DFT results

rock-salt SiC in Fm-3m was studied in SevenNet-l3i5 (machine-learned potential), where its E − E(R3m) equals 745.8 meV per atom.